DFT results

According to HSE06 ΔSCF on HSE06+D3(BJ) geometries, an O atom (bonded to 3 Hf at 1.99 to 2.17 Å; 0.2 Å from the defect's centre; 6.2 Å into the amorphous HfO2 from the interface) at an O vacancy (charge +2; 6.4 Å into the amorphous HfO2 from the interface) in a stack of amorphous HfO2 on monolayer WSe2 (remark: atoms' shifts narrowly missed their lab check; one small model of the interface; includes a wider rearrangement of the stack; an unsure alignment; atoms move off their sites; the defect has rebonded away from its first site) has an O 1s BE shift (reference: mean peak position inside the amorphous HfO₂, defect absent) of 0.71 eV.